First-principles data

We ran r²SCAN ΔSCF on r²SCAN+rVV10 geometries on a surface W atom (bonded to 10 W, and to N of the adsorbate; 0.1 Å above the adsorbate-free surface's top heavy atom) beside intact adsorbed aniline on clean (110) surface of tungsten (at a coverage of 0.88/nm²) (remark: its lab check passed, but had no case like this) and found that its W 4f7/2 core-level binding energy relative to E$_F$ (calibrated against one experimental peak) is 31.34 eV, its W 4f7/2 CLS relative to the substrate component is -0.05 eV, its initial-state contribution to the W 4f7/2 core-level shift relative to the substrate peak is 0.09 eV and its final-state contribution to the W 4f7/2 core-level shift relative to the substrate peak is -0.14 eV.